Simulation summary

Cd2HgZn2S5 (space group Cm) by DFT (PBE) -> lattice constant a 7.021 Å, cell length b 4.054 Å, unit-cell edge length c 16.91 Å
trigonal WSiC2 (space group #156) by DFT (PBEsol) -> lattice constant a 3.087 Å, unit-cell edge length c 5.585 Å, crystal density 8.498 g cm⁻³, average distance from each atom to its closest neighbor 1.929 Å, shortest nearest-neighbor distance 1.876 Å
ZrTi4N5 (space group C2/m), Pb substituting for Ti (site 2 of 2), 1 in 12 by r2SCAN meta-GGA -> lattice constant a 10.21 Å, cell length b 3.102 Å, unit-cell edge length c 7.641 Å, average bond length at the dopant site (6 nearest neighbors) 2.373 Å, ΔV/V (per-atom volumes) 4.750 %
Co2HfSi2 (space group I4/mmm) by DFT (PBEsol) -> lattice constant a 3.689 Å, unit-cell edge length c 9.534 Å, crystal density 9.024 g cm⁻³, average distance from each atom to its closest neighbor 2.342 Å, shortest nearest-neighbor distance 2.215 Å
zircon-type ScPO4, Ge-on-P substitution, 1 in 6 by r2SCAN meta-GGA -> lattice constant a 6.617 Å, unit-cell edge length c 5.897 Å, average bond length at the dopant site (4 nearest neighbors) 1.732 Å, ΔV/V (per-atom volumes) 2.418 %
cubic Hg4Te3Se (space group #215), As-on-Se substitution, 1 in 4 by r2SCAN meta-GGA -> lattice constant a 6.469 Å, average bond length at the dopant site (4 nearest neighbors) 2.579 Å, ΔV/V (per-atom volumes) -0.662 %
zinc-blende GaAs (space group #216), Ge-on-Ga substitution, 6.25% Ge by r2SCAN meta-GGA -> lattice constant a 5.691 Å, average bond length at the dopant site (4 nearest neighbors) 2.509 Å, ΔV/V (per-atom volumes) 1.154 %
hexagonal tantalum tungsten sulfide TaWS4 (space group #187), Cr-on-Ta substitution, under +1% of biaxial strain in the (0001) plane, 1 in 4 by PBE+D3(BJ) -> lattice constant a 3.260 Å, unit-cell edge length c 11.94 Å, average bond length at the dopant site (6 nearest neighbors) 2.369 Å, ΔV/V (per-atom volumes) -0.551 %
tetragonal aluminum gallium fluoride AlGaF6 (space group #123) by DFT (PBEsol) -> lattice constant a 5.264 Å, unit-cell edge length c 3.741 Å
4H-SiC (space group P63mc), In substituting for Si (site 2 of 2), 1 in 16 by DFT (PBE) -> lattice constant a 3.119 Å, unit-cell edge length c 10.28 Å, average bond length at the dopant site (4 nearest neighbors) 2.132 Å, ΔV/V (per-atom volumes) 3.181 %
Zr2InC MAX phase, N-on-C substitution, 1 in 8 by DFT (PBEsol) -> lattice constant a 3.327 Å, unit-cell edge length c 14.87 Å, average bond length at the dopant site (6 nearest neighbors) 2.267 Å, ΔV/V (per-atom volumes) -0.639 %
ZnHg2S2Se (space group P3m1) by DFT (PBE) -> lattice constant a 4.153 Å, unit-cell edge length c 10.35 Å, crystal density 6.552 g cm⁻³, average distance from each atom to its closest neighbor 2.496 Å, shortest nearest-neighbor distance 2.342 Å
tetragonal lithium hydride LiH (space group #139), Zn-on-Li substitution, under -1% of biaxial strain in the (001) plane, 1 in 27 by DFT (PBEsol) -> lattice constant a 2.781 Å, unit-cell edge length c 4.026 Å, average bond length at the dopant site (6 nearest neighbors) 1.866 Å, ΔV/V (per-atom volumes) 1.113 %
monoclinic magnesium cadmium zinc telluride MgCdZn2Te4 (space group #8) by DFT (PBEsol) -> lattice constant a 14.66 Å, cell length b 4.411 Å, unit-cell edge length c 7.719 Å, crystal density 5.250 g cm⁻³, average distance from each atom to its closest neighbor 2.673 Å, cell angle beta (conventional cell) 99.72 °
tetragonal sodium protactinium fluoride Na3PaF8 (space group #139) by DFT (PBEsol) -> lattice constant a 5.452 Å, unit-cell edge length c 10.87 Å [expt.: a = 5.487, c = 10.89 Å (tetragonal)]
Sr2ZrSnO6 (space group I4/m), N substituting for O (6-fold site), 16.7% N by r2SCAN meta-GGA -> lattice constant a 5.768 Å, unit-cell edge length c 8.380 Å, average bond length at the dopant site (2 nearest neighbors) 2.118 Å, ΔV/V (per-atom volumes) 2.161 %